Simulation summary

With HSE06 hybrid DFT, we obtain for a substitutional Rh impurity at the Ca site (RhCa) in cubic calcium fluoride in No. 225 a closest rhodium–fluorine distance, charge state +3 of 1.98 Å, a Rh displacement from the ideal lattice site, charge state +3 of 0.01 Å, a closest rhodium–fluorine distance, charge state +2 of 1.96 Å, a Rh displacement from the ideal lattice site, charge state +2 of 0.00 Å, a closest rhodium–fluorine distance, charge state +1 of 2.00 Å and a Rh displacement from the ideal lattice site, charge state +1 of 0.00 Å.